Simulation summary

Task: estimate the DFT-r2SCAN result for K3TaO4 in Pnma.
Answer: E_form -2.44 eV atom⁻¹